When near-surface O diffusion into the Al-terminated NiAl(100) slab (O areal density 1.5 nm⁻², from the energetically preferred site in the top 2.15 Å to that 2.15–4.3 Å below the surface) is calculated with rev-vdW-DF2 + harmonic transition-state theory (remark: not checked against measurements), the base-10 logarithm of the rate constant in s⁻¹ at 200 °C is 6.5, the base-10 logarithm of the rate constant in s⁻¹ at 300 °C is 7.6 and the base-10 logarithm of the rate constant in s⁻¹ at 400 °C is 8.4. We ran HSE06 ΔSCF on r2SCAN geometries on Te-site Cl in cubic CdTe (charge +1, atom: Te with 4 Cd at 2.80 to 2.87 Å, 4.6 Å from the defect) (remark: such values missed their lab check, which had only other elements) and found that its Te 3d XPS chemical shift relative to the defect-free host is 0.31 eV.